Formula  Space group  System  Method  Remark  Result
ZrCoZn  P31m  Au substituting for Co (9-fold site), 1 in 9  DFT-PBEsol  doubtful  net magnetic moment of the simulation cell (spin only) 0.900 μB
NiAl2O4  Imma  -  WC  -  highest spin magnetic moment among all atomic sites 1.554 μB
As₄Ga₄InP (112̄0)  R3m, no. 160  film 6.0 angstroms in thickness  DFT-HSE06  -  electron affinity (EA) 4.56 eV
Ti4ZnN3  P63/mmc  Bi substituting for Ti (6-fold site), 3.12% Bi  DFT-r2SCAN  -  lattice constant a 3.019 Å; c-axis lattice parameter 23.25 Å; mean distance between the dopant and its 6 nearest neighbours 2.323 Å; relative change in volume per atom 2.274 %
TaSn4Se10  P-3m1  Sb substituting for Sn (site 2 of 2), 1 in 12  r2SCAN+SOC  -  density of states N(E) averaged over approximately EF ± 0.4 eV 0.216 states/eV per atom
NiAs-type SnCu  P63/mmc  Mg substituting for Sn, 1 in 16  mBEEF  -  density of states N(E) averaged over approximately EF ± 0.4 eV 0.317 states/eV per atom
lanthanum polonide (LaPo)  Fm3̄m, no. 225  -  HISS  -  mean atomic volume 36.2 A^3/atom
PtS₄Se₄Sn₃  P3m1, no. 156  Al_Sn defect (site 1 of 3), 1 out of 9  rVV10  -  energy of substitution -0.80 eV
Cd₂S₃Zn (101̄0)  P6₃mc, no. 186  film 6.9 angstroms in thickness  DFT-HSE06  -  computed minimum direct band gap 2.741 eV
GaSF  P3m1  -  HSE06+D3  -  computed bandgap energy 4.58 eV
AgMg₂Sc₃  P4/mmm, no. 123  neutral Hᵢ defect, calculated in a cell of 24 atoms  DFT-r2SCAN  -  density of states N(E) averaged over approximately EF ± 0.4 eV 0.879 states/eV per atom
Pb2CdSeTe2  C2/m  -  DFT-HSE06  -  smallest interatomic separation 2.854 Å
N₃Ti₂Zr  P3̄m1, no. 164  neutral Hᵢ defect, 48-atom host supercell, chemical potentials taken from the elemental phases  DFT (LDA)  doubtful: it includes the strain energy of another functional's geometry  energy of formation 1.39 eV
Y2Pd6PS7  Cm  close pair  DFT-r2SCAN  doubtful  defect–defect interaction energy (negative if attractive) -0.020 eV
MoO₆Ta₂  P4₂/mnm, no. 136  -  DFT-HSE06  -  mean atomic volume 11.5 A^3/atom
MgInSiN3  Cc  -  DFT-PBEsol  -  crystallographic density Dx 4.797 g cm⁻³; ⟨dNN⟩ 1.859 Å; lattice constant a 9.884 Å; lattice parameter b 5.713 Å; c-axis lattice parameter 5.131 Å; β angle of the conventional unit cell 90.18 deg